the gas-phase ion-pair formation e⁻ + GaMe2(CF3) → GaMe2⁺ + CF3⁻ + e⁻; PBE0-D3(BJ)//ωB97X-D3(BJ) (remark: not checked against measurements); thermochemical threshold energy at 0 K 7.53 eV
vacancy-compensated Ba-doped Pca2₁ HfO₂, Ba on 3.12% of cation sites and vacancies on 1.56% of O sites, (001) layer under equibiaxial strain of -2%, one Hf₃₁BaO₆₃ special quasi-random cell, domain-wall-free switching with interchange of spacer and polar sublayers; r2SCAN (remark: not checked against measurements); switching barrier 99.3 meV per formula unit; energy of the reversed state relative to the start, with the dopants left in place 37.9 meV per formula unit; spontaneous polarization (half the charge switched along c) 53.8 μC/cm²
WSi₂ (tungsten disilicide) (I4/mmm, No. 139), platinum diffusion via vacancies, replacing silicon, with a silicon-site vacancy as its partner; PBEsol on r²SCAN geometries (remark: not checked against measurements; may not be converged with the cell's size); solute-vacancy binding energy (positive if they attract) -0.08 eV
surface reaction CH₂CH(CH₂)O(ads) + O(ads) → CH₂CH(CH)O(ads) + OH(ads) on Ir(211); rev-vdW-DF2 (remark: not checked against measurements); reaction energy (each species adsorbed separately) -0.13 eV
Hf(Zr) substitutional point defect at the 180° domain wall with (100) wall plane in FE orthorhombic Pca2_1 Hf₀.₅Zr₀.₅O₂, with the tetragonal pattern reversed and the polar layers in register, cations ordered in planes that alternate along c, charge 0, defect at (0.5, 0, 0.5) of the non-polar parent's cell, one defect per 51 Å² of wall; HSE06 on r²SCAN+rVV10 geometries (remark: not checked against measurements); binding energy to the wall (positive if they attract) 0.003 eV; size of its energy difference between the two domains 0.003 eV
F migration toward the Si-terminated (111) face of CoSi₂ from below, 2.0 F/nm², most stable site at 2.58–5.16 Å depth → most stable site at depth ≤ 2.58 Å; RPBE + harmonic transition-state theory on rescaled rev-vdW-DF2 geometries and vibrations (remark: not checked against measurements; the thin clean slab is slightly more stable with its upper planes slid); log10 of the rate constant in s⁻¹ (200 °C) 8.5; log10 of the rate constant in s⁻¹ (300 °C) 9.2; log10 of the rate constant in s⁻¹ (400 °C) 9.7
C14 MgIr₂, r2SCAN-optimized geometry; LAK + Boltzmann transport with a constant mean free path (remark: not checked against measurements); transverse orbital magnetoresistance Δρ/ρ (averaged over three axes, with field times mean free path at 100 T nm) 2.6 %; transverse orbital magnetoresistance Δρ/ρ (averaged over three axes, with field times mean free path at 1000 T nm) 44 %; longitudinal orbital magnetoresistance Δρ/ρ (averaged over three axes, with field times mean free path at 100 T nm) 1.1 %; longitudinal orbital magnetoresistance Δρ/ρ (averaged over three axes, with field times mean free path at 1000 T nm) 15 %
gaseous Rh(hfac), name: (hexafluoroacetylacetonato)rhodium; PBE0-D3(BJ)//ωB97X-D3(BJ) (remark: the singlet is spin-contaminated, so the true gap may differ much; a ground state's spin is unsure); electronic energy of the singlet relative to the triplet 0.06 eV
c-silicon, (In_Si + Al_Si) complex, charge -1, spin 1/2, about C3v symmetry, nucleus: Si with 4 Si at 2.34 to 2.36 Å, 6.17 Å from the atom with the most spin, mean of 3 alike; HSE06 (remark: the isotropic part lacks core polarization); isotropic ²⁹Si hyperfine coupling a -15.8 MHz; axial ²⁹Si hyperfine coupling b (A∥ = a + 2b) -3.06 MHz
reaction TiCpCl3* + H* → TiCl3* + CpH* on Al-terminated Al3Ti(110); harmonic transition-state theory on r²SCAN+rVV10//rev-vdW-DF2 (remark: the same calculation in rev-vdW-DF2 missed its lab check on barriers; may include the slab's own magnetism; the path may rise further; only an estimate, as no saddle converged); log10 of the backward rate constant in s⁻¹ (300 °C, per site at unit coverages) 11.8
gas-phase reaction Ru(iPr-amd)2(CO)2 + H2 → RuH(iPr-amd)(CO)2 + HiPr-amd, iPr-amd: N,N'-diisopropylacetamidinato; ωB97M-V//PBE0-D3(BJ) (remark: not checked against measurements); reaction enthalpy at 298 K 69.3 kJ/mol; Gibbs energy of reaction at 298 K and 1 bar 34 kJ/mol; Gibbs energy of reaction at 500 K and 1 bar 9 kJ/mol; Gibbs energy of reaction at 700 K and 1 bar -14 kJ/mol
F interstitial in amorphous InGaZnO₄, fluoride when the charge is -1, F bridging Zn, In and In at 2.11, 2.25 and 2.26 Å respectively, Fermi level at the CB minimum, chemical potential set by ½F₂; HISS (remark: a learned potential made the glass; not checked against measurements; one site in one model); formation energy (charge -1) -3.49 eV
gaseous Mo(PF3)3⁺, doublet, cation of: tris(trifluorophosphine)molybdenum; ωB97X-D3(BJ); Hirshfeld charge on the Mo atom 0.49 e; least positive Hirshfeld charge on one trifluorophosphine ligand 0.14 e; most positive Hirshfeld charge on one trifluorophosphine ligand 0.19 e; Hirshfeld spin population on the Mo atom 0.80; lowest Hirshfeld spin population on one trifluorophosphine ligand 0.06; highest Hirshfeld spin population on one trifluorophosphine ligand 0.08
N on O's site in amorphous Ga-Zn oxide (Ga:Zn = 5:1), at an O site originally bonded to Ga at 1.85 Å, Ga at 1.85 Å, Ga at 1.89 Å; r2SCAN (remark: a learned potential made the glass; not checked against measurements, and a related check on crystals missed; the RPA puts such levels lower in energy; one site in one model); transition level below conduction band (+1/-1) 1.03 eV
AuAl (P21/m), (001) top surface, current in that plane and perpendicular to [010], single crystal with fully diffuse surfaces; r²SCAN + a Boltzmann size-effect model (remark: not checked against measurements; its bulk resistivity comes from a calculation that missed its lab check); square-wire resistivity at 295 K (5 nm wide) 42.1 μΩ cm; square-wire resistivity at 295 K (10 nm wide) 30.9 μΩ cm; square-wire resistivity at 295 K (20 nm wide) 24.8 μΩ cm
net reaction MoO₂I₂(gas) + 3 CH₃CH(CH₃)OH(gas) → Mo(solid) + 3 CH₃C(CH₃)O(gas) + 2 H₂O(gas) + 2 HI(gas); CCSD(T) with measured sublimation enthalpies; reaction enthalpy at 298 K 1.33 eV
isolated neutral Cr–Ni atom pair, spin treatment: unrestricted, state: lowest found; scalar-relativistic ωB97M-V (remark: unlike r2SCAN's); net number of unpaired spins (0.9 Å apart) 2; net number of unpaired spins (1.2 Å apart) 2; net number of unpaired spins (2 Å apart) 6
rutile tin dioxide, point defect Zn_Sn, charge state -2; PBEsol; distance from Zn to O (the 2 nearest O) 2.08 Å; stretching force constant between Zn and O (the 2 nearest O) 2.2 eV/Å²; distance from Zn to O (the 3rd to 6th nearest O) 2.11 Å; stretching force constant between Zn and O (the 3rd to 6th nearest O) 1.7 eV/Å²
amorphous In₂O₃, In atom (bonded to 5 O at 2.02 to 2.23 Å), quenched, defect-free, sample ID 4; r2SCAN (remark: such values missed their lab check, which had only other elements; a learned potential made the glass); quadrupole coupling C_Q of ¹¹⁵In -239 MHz; field-gradient asymmetry η 0.73
CdTe (cadmium telluride) (F4̄3m, No. 216), intrinsic stacking fault (ISF) on (111), 2% biaxial compressive strain in the plane; HSE06 on r²SCAN geometries (remark: not checked against measurements); fault energy 7.2 mJ/m²
surface reaction SiH₃F(ads) → SiH₂F(ads) + H(ads) on C49-TiSi₂(021) with Si termination (lattice parameters a < c < b); rev-vdW-DF2; Si-H distance in the transition state (breaking bond) 2.06 Å; magnitude of the transition state's imaginary frequency (rigid slab) 132 cm-1; net Bader charge on the adsorbate in the transition state -0.68 e; zero-point correction to the forward barrier -0.08 eV
C on Si's site near the interface of nitrided SiO2 on 4H-SiC(11-20), 2.3 Å into the 4H-SiC from interface 2, at a site bonded to 3 C + 1 N, Fermi level at the VBM of 4H-SiC, against graphite and Si; HISS (remark: one site in one model; not checked against measurements); formation energy (charge +1) 5.02 eV; formation energy (charge 0) 4.98 eV; formation energy (charge -1) 8.56 eV; formation energy (charge -2) 12.39 eV
an isolated pair of neutral Ne and Ir atoms, lowest electronic state found, relative to the separate atoms; scalar-relativistic PBE0 (remark: not checked against measurements); interaction energy (0.6 Å apart) 618.5 eV; interaction energy (0.7 Å apart) 353.9 eV; interaction energy (0.8 Å apart) 213.5 eV
rutile TiO2, (100) film clamped to the lattice of WO2, space group C2; r²SCAN+rVV10 (remark: not checked against measurements; one mode may be slightly unstable); calculated band gap 2.56 eV